DFT results

AsMgTl (P4/nmm) by r2SCAN meta-GGA (remark: doubtful: the gap is so narrow that the bands may be inverted) => electron effective mass m* 0.18 m₀